Calculated properties

LAK on r²SCAN geometries run on glassy InGaZnO₄, O atom (bonded to 2 In and 1 Ga; 3.24 Å from the defect) at interstitial H (charge -1; as a hydroxyl; nearest metals Zn at 2.2 Å, Ga at 2.4 Å, Ga at 2.6 Å, In at 2.7 Å and Ga at 3.1 Å) (remark: such values missed their lab check; a learned potential made the glass; the structure isn't a minimum in HSE06; metals trap two of the electrons, and in HSE06 such forms are almost never as stable as charge +1; includes a lasting rearrangement of the glass) finished: oxygen-17 quadrupolar coupling C_Q = 4.70 MHz